First-principles data

Compound & Symmetry & Theory & Average volume per atom [Å³/atom] \\
\hline
Ca$_2$PtAu & Amm2, No. 38 & r²SCAN & 24 \\
Ag$_4$HgCl$_7$ & P-1, No. 2 & r2SCAN+rVV10 & 23 \\
WRu$_3$ & I4/mmm, No. 139 & r²SCAN & 14 \\
MnTa2Se4 & C2/m & r²SCAN & 20 \\
CrMnRuSi & F-43m, No. 216 & r²SCAN & 13 \\
Rh2FeAl & P4/mmm & r²SCAN & 13 \\
Fr$_2$MnPo$_2$ & Ibam, No. 72 & r2SCAN+rVV10 & 47 \\
Np$_2$O$_2$BrCl & P4mm, No. 99 & r2SCAN+U & 20 \\
ZrTiAu4 & P4/mmm & r²SCAN & 18 \\
Ho$_2$OsB$_6$ & Pbam, No. 55 & r²SCAN & 11 \\
Co$_3$Sb$_5$As & P2/m, No. 10 & r²SCAN & 19 \\
Cu$_{12}$Zn$_3$Si & P4/mmm, No. 123 & r²SCAN & 12 \\
CaSc5In6 & Immm & r²SCAN & 23 \\
Ac2ZnMnO6 & C2/m & r2SCAN+U & 12 \\
MnIr$_3$Al$_2$ & P-3m1, No. 164 & r²SCAN & 14 \\
C$_{11}$H$_{23}$Cl$_2$NSi$_2$Ti & P-1, No. 2 & r2SCAN+rVV10 & 10 \\
PbSnO$_4$ & Cmmm, No. 65 & r²SCAN & 13 \\
SrNi$_2$Sb$_2$ & I4/mmm, No. 139 & r²SCAN & 21 \\
VNi9Zn2 & P4/mmm & r²SCAN & 11 \\
BaAg$_2$GaF$_8$ & P-1, No. 2 & r²SCAN & 15 \\
Zr$_3$InS & Cmcm, No. 63 & r²SCAN & 21 \\
CaSn2 & R-3m & r²SCAN & 32 \\
Hg$_3$(SeO$_4$)(TeO$_3$)$_2$ & P2$_1$, No. 4 & r2SCAN+rVV10 & 15 \\
Mg$_5$O$_4$(OH)$_2$ & P-3m1, No. 164 & r2SCAN+rVV10 & 9 \\